{"formula": "zinc-blende Si0.5Ge0.5", "case": "substitutional nickel on the silicon site, an ordered alloy, charge -1, spin 1/2, about Cs symmetry, nucleus: Ni with 4 Ge at 2.29 to 2.35 Å, part of the defect and with the most spin", "xc": "r2SCAN on HSE06 geometries", "remark": "transition-metal guests' couplings missed their lab check; not the lowest state that a search found; not HSE06's ground state; much of the isotropic part may be the PAW potential's error; the orbital term is left out, and may be large", "isotropic ⁶¹Ni hyperfine coupling a [MHz]": 13.2}